Q: What does optB88-vdW give for HfTaNbIr (space group F-43m)?
A: The E_f is -0.47 eV per atom.